Computed values

According to PBE0-D3(BJ)//ωB97X-D3(BJ), a gas-phase ligand-exchange intermediate (reactants Sc(CH3)2Br + Al(CH3)3, products Sc(CH3)3 + Al(CH3)2Br) (singlet, with both the old and the new bonds) (remark: not checked against measurements) has an enthalpy at 298 K relative to the separated reactants of -138.9 kJ/mol.

According to HSE06 ΔSCF, an N atom (bonded to 4 Ga at 1.93 to 1.95 Å; 3.1 Å from the defect's centre; 1.4 Å into the GaN from the interface at the Ga face (0001) of GaN) at an N vacancy (charge +1; 3.9 Å into the GaN from the interface at the Ga face (0001) of GaN) in a stack of SiO2/GaN (polar faces) (remark: atoms' shifts narrowly missed their lab check; one small model of the interface) has a core-level N 1s binding-energy shift (relative to the same atom without the defect) of 0.40 eV.

At the HSE06 on r2SCAN geometries level, a Ga atom (neighbours O at 1.81, 1.84 and 1.91 Å; H at 1.54 Å; nearest metal Zn at 3.03 Å; 1.54 Å from the defect) at an O vacancy holding one H (charge +1; as H on metal; the missing O was bonded to 2 Ga and 1 Zn; nearest metals Ga at 2.1 Å, Zn at 2.4 Å, Ga at 2.5 Å, Ga at 2.6 Å and Zn at 3.2 Å) in amorphous GaZnO_x (Ga/Zn = 2/1) (remark: such values missed their lab check; a learned potential made the glass) shows a quadrupole coupling C_Q of ⁷¹Ga of 27.4 MHz and a field-gradient asymmetry η of 0.45.

According to rev-vdW-DF2, an ordered monolayer of the phosphonic acid C4H11O3P (R-PO(OH)2 → RPO3H* + ½ H2, R = butyl) on bare Al(111) (4.15 molecules per nm², 2 per cell) (remark: not checked against measurements) has a work function of the uncoated surface of 4.23 eV.

At the PBEsol ΔSCF on r2SCAN+rVV10 geometries level, an O atom (in C4H11O3P; bonded to P, and to Si of the surface) of reacted BuPO3H2 (bonded to the surface, from which Cl came loose) on Si(100)-(2×1), with one Cl on each dimer atom (coverage 0.42 per nm²) (remark: not checked against measurements; other products may be lower) shows a core-level O 1s binding-energy shift (relative to O bonded to P in gaseous BuPO3H2) of 1.63 eV.

According to DFT-PBEsol, one monolayer of SnGeS2 in the SnS structure type, oriented with Ge,S above and Sn,S below (relaxed from a polar start) (remark: not checked against measurements) has a valence band maximum relative to the vacuum above of -4.896 eV and a conduction band minimum relative to the vacuum above of -3.640 eV.

At the r2SCAN+rVV10 level, a free-standing (11-20) film of hexagonal La2O3, space group P-3m1, 8 cation layers thick (indexed on a 3.9 × 3.9 × 6.1 Å cell, with 2 HF taken up on each face per 41 Å² cell) (remark: not checked against measurements) shows a polar displacement of the cations relative to the anions in the film's middle (in-plane magnitude) of 0.067 Å and a polar displacement of the cations relative to the anions in the film's middle (out-of-plane magnitude) of 0.000 Å.

According to rev-vdW-DF2, bulk crystalline chromium acetylacetonate [Cr(acac)3] (molecular crystal, space group P21/c, 4 formula units per primitive cell) (remark: this method missed its lab check on differences between like compounds; melting and decomposition are ignored; this method overstates metal-organics' vapor pressures, on average over tenfold; this functional's sublimation energies depend on the pseudopotentials) has a log10 of the vapor pressure in Pa (100 °C) of 0.4, a log10 of the vapor pressure in Pa (150 °C) of 2.6 and a log10 of the vapor pressure in Pa (200 °C) of 4.4.